Crystal; System; Method; Remark; Harmonic wavenumber [cm-1]; Anharmonic wavenumber (Morse estimate) [cm-1]; Harmonic wavenumber with D in place of H [cm-1]
α-cristobalite SiO2(101) with 4.9 single silanols per nm²; band of the O-H stretch of OH bonded to Si and Y (one mode per cell) at the reacting site before the step Y-O-H* + HfCl4 → Y-O-HfCl3* + HCl (earlier: YCp3 binds at O-H and loses Cp as CpH, then H2O replaces the grafted group's Cp with OH, releasing CpH (twice)), 1.6 nm² cell; r2SCAN+rVV10; "such values missed their lab check in r2SCAN+rVV10; one OH had gained or lost an atom beforehand, which the equation doesn't show; noisy force constants"; 3832; 3647; 2791